* ordered Si₀.₅Ge₀.₅ (space group Iba2), Sn-on-Ge substitution, 1 in every 16 substituted: GGA-PBE a-axis lattice constant 6.875 Å, cell length b 6.877 Å, c-axis lattice parameter 6.877 Å, avg. dopant–NN distance (4 neighbors) 2.629 Å, lattice volume change on a per-atom basis 1.492 %
* AlIn2P2As (space group Cm): MACE-MPA-0 (machine-learned potential) incompressibility 71 GPa
* magnesium molybdate (space group Cmcm): GGA-PBEsol crystallographic density Dx 3.898 g/cm^3, mean NN distance 1.813 Å, a-axis lattice constant 5.732 Å, cell length b 8.617 Å, c-axis lattice parameter 6.357 Å, average bond length from Mo to its 4 closest atoms 1.772 Å
* Ba₂OI₂ (space group Ibam), neutral missing O atom, 30-atom simulation cell: PBE+D3 net spin magnetic moment per cell 0.000 μB, maximum local spin moment 0.000 μB
* ordered Ga₀.₅Al₀.₅N (space group P3m1): PW91 calculated largest gap near EF 2.994 eV, calculated HOMO-LUMO energy gap ΔEHL 2.994 eV
* IrPtSi₂(010) surface (space group P2₁/m), t_film = 7.1 Å: SCAN calculated E_gap 0.00 eV
* Ba₂SnTiO₆ (space group Amm2), As-on-O substitution (next to 1 Ti), 1 in every 18 substituted: GGA-PBEsol a-axis lattice constant 8.059 Å, cell length b 5.941 Å, c-axis lattice parameter 5.923 Å, d_avg (doped site to nearest atom) 2.424 Å, lattice volume change on a per-atom basis 5.613 %
* Y₃Sc₄N₇ (space group R3m): PET-OMat-S (machine-learned potential) incompressibility 173 GPa
* Nb5Se2S2 (space group C2/m): GFN1-xTB (tight binding) DOS near EF (about ±0.4 eV) 1.373 states/eV per atom
* W₃GeSi₅ (space group Fmm2): GGA-PBE formation energy from the elements -0.25 eV atom⁻¹
* ordered Ta₀.₅Nb₀.₅Co₂ (space group F4̄3m): GGA-PBEsol DOS near EF (about ±0.4 eV) 1.457 states/eV per atom
* molybdenum(111) surface, t_film = 4.6 Å: GGA-PBE (remark: doubtful) vacuum work function 3.93 eV [experiment: work function = 4.36 eV (bcc, single crystal, (111) face)]
* CaAgAs (space group P63/mmc), (11-20) surface, 11.1 Å film: PBE+D3(BJ) (remark: doubtful: it includes the strain energy of another functional's geometry) surface formation energy 1.23 J/m^2
* ordered Ba₀.₅Ca₀.₅F₂ (space group R3̄m): GGA-PBEsol a-axis lattice constant 4.130 Å, c-axis lattice parameter 19.96 Å, crystallographic density Dx 4.282 g/cm^3, mean NN distance 2.407 Å, average bond length from Ba to its 8 closest atoms 2.613 Å
* rock-salt SnAs (space group Fm-3m), (001) surface, 14.3 Å film: GGA-PBE vacuum work function 4.20 eV
* Ge4STeSe2 (space group Pm): GGA-PBEsol (remark: doubtful: it includes the strain energy of another functional's geometry) mixing energy relative to Ge₄SSe₃ and Ge₄STe₃ in the Pm structure 20.81 meV/atom
* ordered Sc₀.₅Al₀.₅N(010) surface (space group Pna2₁), t_film = 13.7 Å: r2SCAN+rVV10 IP 4.79 eV
* CoNi₂Al₃ (space group P2₁/m): MEAM (force field) (remark: doubtful: it relaxed to a cell whose proportions differ from the given one's by over 8%; without LO-TO splitting) top zone-centre optical mode 459 1/cm
* NaAlSi (space group P4/nmm), Mg-on-Na substitution, x_Mg = 12.5%: LDA DOS near EF (about ±0.4 eV) 0.191 states/eV per atom
* ordered Sn₀.₅Si₀.₅O₂ (space group P4̄2₁m), Ti-on-Sn substitution, 1 in every 4 substituted: GGA-PBEsol (remark: doubtful) energy of substitution -4.23 eV
* thallium iodide (space group I4/mmm), neutral native Tl interstitial, biaxially strained by +1% in the (001) plane, supercell of 32 atoms, iodine-rich: GGA-PBEsol (remark: doubtful: it includes the strain energy of another functional's geometry) energy of formation 2.39 eV
* GeSb₂Se₂Te₂ (space group R3m), atomically thin sheet, 1-layer-thick film: SevenNet-l3i5 (machine-learned potential) (remark: doubtful: it includes the strain energy of another functional's geometry) formation energy from the elements -0.18 eV atom⁻¹
* Y₃Au₂(100) surface (space group P4/mbm), t_film = 12.1 Å: PW91 (remark: doubtful: it includes the strain energy of another functional's geometry) surface formation energy 1.12 J/m^2
* ordered CdS₀.₈Se₀.₂(112̄0) surface (space group R3m), t_film = 6.2 Å: GGA-PBEsol electron affinity 4.13 eV